Computed values

trigonal BiF<sub>3</sub> | r2SCAN | average high-frequency dielectric constant ε<sub>∞</sub>: 3.63
BaF<sub>5</sub>Sb (Pbcm, no. 57) | r2SCAN | average high-frequency dielectric constant ε<sub>∞</sub>: 2.50 | mean static relative permittivity ε<sub>s</sub>: 7.6 | average polar phonon energy: 43 meV | average phonon energy: 28 meV
ZnWO4 (P2/c) | r2SCAN | average high-frequency dielectric constant ε<sub>∞</sub>: 4.90 | mean static relative permittivity ε<sub>s</sub>: 17.1 | average polar phonon energy: 67 meV | average phonon energy: 47 meV [observed: static permittivity 16.6]
Ge<sub>2</sub>O<sub>7</sub>SnZr (C2, no. 5) | r2SCAN | average high-frequency dielectric constant ε<sub>∞</sub>: 4.21
BaCuAs (barium copper arsenide) (P-6m2, no. 187) | r²SCAN+rVV10 and r²SCAN | average high-frequency dielectric constant ε<sub>∞</sub>: 12.03
BaYAlS<sub>4</sub> (barium yttrium aluminum sulfide) (P2<sub>1</sub>/m, no. 11) | r²SCAN+rVV10 and r²SCAN | average high-frequency dielectric constant ε<sub>∞</sub>: 5.04
breyite (CaO<sub>3</sub>Si) | r2SCAN | average high-frequency dielectric constant ε<sub>∞</sub>: 2.80 | mean static relative permittivity ε<sub>s</sub>: 8.7 | average polar phonon energy: 63 meV | average phonon energy: 57 meV [observed: static permittivity 6.17 (wollastonite, 293 K)]
ordered Cd<sub>0.5</sub>Zn<sub>0.5</sub>O (P3m1, no. 156) | r2SCAN | average high-frequency dielectric constant ε<sub>∞</sub>: 6.04
La<sub>2</sub>SnS<sub>5</sub> (lanthanum tin sulfide) (Pbam, no. 55) | r2SCAN | average high-frequency dielectric constant ε<sub>∞</sub>: 9.84
As<sub>4</sub>GeTe<sub>7</sub> (P-3m1, no. 164) | r²SCAN+rVV10 and r²SCAN | average high-frequency dielectric constant ε<sub>∞</sub>: 59.76
BBa<sub>3</sub>N<sub>3</sub> (P4/mmm, no. 123) | r2SCAN | average high-frequency dielectric constant ε<sub>∞</sub>: 5.66
alpha'-Sr2SiO4 (Pnma) | r2SCAN | average high-frequency dielectric constant ε<sub>∞</sub>: 3.10
ordered Ba<sub>0.25</sub>Sr<sub>0.75</sub>TiO<sub>3</sub> (I4mm, no. 107) | r2SCAN | average high-frequency dielectric constant ε<sub>∞</sub>: 5.52
As<sub>3</sub>H<sub>5</sub>O<sub>10</sub> (P-1, no. 2) | r²SCAN+rVV10 and r²SCAN | average high-frequency dielectric constant ε<sub>∞</sub>: 2.92
Bi4O4Se3 (Amm2) | r2SCAN | average high-frequency dielectric constant ε<sub>∞</sub>: 11.07
Ti2Ru3As2 (R3m) | r2SCAN | average high-frequency dielectric constant ε<sub>∞</sub>: 26.38
SrAu<sub>2</sub>F<sub>12</sub> (strontium gold fluoride) (P-4m2, no. 115) | r²SCAN+rVV10 and r²SCAN | average high-frequency dielectric constant ε<sub>∞</sub>: 2.48
MgHg<sub>2</sub>Se<sub>3</sub> (magnesium mercury selenide) (Imm2, no. 44) | r²SCAN+rVV10 and r²SCAN | average high-frequency dielectric constant ε<sub>∞</sub>: 8.19
Y<sub>3</sub>BiO<sub>6</sub> (yttrium bismuth oxide) (Cmc2<sub>1</sub>, no. 36) | r2SCAN | average high-frequency dielectric constant ε<sub>∞</sub>: 4.76
monoclinic TiNa2I6 (P21/c) | r2SCAN | average high-frequency dielectric constant ε<sub>∞</sub>: 6.20 | mean static relative permittivity ε<sub>s</sub>: 13.3 | average polar phonon energy: 24 meV | average phonon energy: 12 meV
K<sub>3</sub>LaO<sub>9</sub>Te<sub>2</sub> (P6<sub>3</sub>/mmc, no. 194) | r2SCAN | average high-frequency dielectric constant ε<sub>∞</sub>: 3.15
LaCu<sub>2</sub>AlS<sub>4</sub> (lanthanum copper aluminum sulfide) (I222, no. 23) | r2SCAN | average high-frequency dielectric constant ε<sub>∞</sub>: 7.90
As<sub>2</sub>CaIn<sub>2</sub>O<sub>7</sub> (R32, no. 155) | r2SCAN | average high-frequency dielectric constant ε<sub>∞</sub>: 3.26
Föppl-structure Li<sub>2</sub>O<sub>2</sub> | r2SCAN | average high-frequency dielectric constant ε<sub>∞</sub>: 2.90 | mean static relative permittivity ε<sub>s</sub>: 8.0 | average polar phonon energy: 74 meV | average phonon energy: 51 meV
AgAsSe2 (R-3m) | r2SCAN | average high-frequency dielectric constant ε<sub>∞</sub>: 28.18
CdCu<sub>2</sub>Se<sub>2</sub>SiTe<sub>2</sub> (Fmm2, no. 42) | r²SCAN+rVV10 and r²SCAN | average high-frequency dielectric constant ε<sub>∞</sub>: 9.74
CaTa2O6 (Pm-3) | r2SCAN | average high-frequency dielectric constant ε<sub>∞</sub>: 4.89
ordered GeTe<sub>0.875</sub>Se<sub>0.125</sub> (R3m, no. 160) | r²SCAN+rVV10 and r²SCAN | average high-frequency dielectric constant ε<sub>∞</sub>: 34.89
Ti3SnO7 (P21/m) | r2SCAN | average high-frequency dielectric constant ε<sub>∞</sub>: 6.27
ordered Hg<sub>0.75</sub>Zn<sub>0.25</sub>S (P-43m, no. 215) | r²SCAN+rVV10 and r²SCAN | average high-frequency dielectric constant ε<sub>∞</sub>: 8.70
1T-ZrS2 (P-3m1) | r2SCAN | average high-frequency dielectric constant ε<sub>∞</sub>: 8.10 | mean static relative permittivity ε<sub>s</sub>: 29.1 | average polar phonon energy: 39 meV | average phonon energy: 27 meV [observed: electronic permittivity 9.23 (in the basal plane, infrared reflectivity), static permittivity 34.5 (in the basal plane, infrared reflectivity)]
Ag2GeO3 (P212121) | r2SCAN | average high-frequency dielectric constant ε<sub>∞</sub>: 5.36